In the lab, GeS2 (phase not stated) shows a formation enthalpy of -125.4 kJ/mol (298 K). When GeS2 [R-3m] is calculated with r2SCAN+rVV10, the formation enthalpy is -0.23 eV/atom.

When rhombohedral ZrTa2Si2C2 [R-3m] is calculated with r²SCAN, the D_calc is 9.17 g/cm3, the signed distance to the hull of all other phases (positive above) is 206 meV/atom, the cohesive energy per atom is 7.12 eV/atom and the total density of states (TDOS) at E_F is 0.27 per eV per atom.

We ran r²SCAN on triclinic CmHf6TaO16 [P1] (remark: the magnetic order is undecided) and found that its maximum atomic magnetic moment μ_max is 6.30 μB, its volume magnetization μ_0M is 0.28 T and its energy by which FM order is favored over the best competing order is -1 meV per magnetic atom.

We ran r2SCAN+rVV10 on hexagonal Ta4TeS7 [P63mc] and found that its total magnetic moment per atom is 0.00 μB per atom.